Computed values

ScMgTl$_{2}$ (space group P4/mmm, No. 123)
functional: r2SCAN
nearest neighbours (Mg–Tl): 3.15 Å
nearest neighbours (Sc–Tl): 3.15 Å